DFT results

[r2SCAN+rVV10 shifted to the HSE06 gap] Na3Bi2VSe6 (space group C2/m, monoclinic): n∞ = 3.00, high-frequency relative permittivity = 8.97, n(589 nm) = 2.77, Δn(λ → ∞) = 0.721, birefringence (λ = 589 nm) = 0.800, direct optical absorption onset E_onset at 1 μm⁻¹ = 1.46 eV
[r2SCAN shifted to the HSE06 gap] Dy4Si2O7S3 (space group I41/amd, tetragonal): n∞ = 2.16, high-frequency relative permittivity = 4.68, n(589 nm) = 2.23, Δn(λ → ∞) = 0.004, birefringence (λ = 589 nm) = 0.007, Abbe number Vd = 23